Formula & Symmetry & Method & Surface energy [J/m2] & measured \\
\hline
InO(010) surface & Pbca & r²SCAN & 0.9 & - \\
rutile-type O2Zr(100) surface & P42/mnm & r²SCAN & 1.3 & O2Zr (monoclinic, P21/c): mean surface energy = 1.9 J/m² (surface enthalpy, derived from calorimetric data) \\